DFT results

Q: What does r2SCAN ΔSCF on r2SCAN+rVV10 geometries give for a surface Al atom (bonded to 3 N, and to S of the adsorbate; 1.8 Å below the adsorbate-free surface's top heavy atom) beside intact adsorbed EtSH on AlN(0001), with three F for every four top Al atoms (coverage 1.00 per nm²) (remark: its lab check passed, but had no case like this; the slab has an unscreened polarization field; a bond of the surface opens)?
A: The screening component of the substrate-referenced aluminum 2p3/2 binding-energy shift is 0.01 eV.